DFT results

- cubic boron nitride, C_N–v_N center, charge -1, spin 1/2, about Cs symmetry, nucleus: B with 4 N at 1.55 to 1.56 Å, 2.52 Å from the atom with the most spin, mean of 2 alike: r²SCAN on HSE06 geometries (remark: in a test radical the isotropic part was over 25% off the all-electron value) isotropic component of the boron-11 hyperfine interaction 12.4 MHz, ¹¹B anisotropic hyperfine constant b (A∥ = a + 2b) 1.31 MHz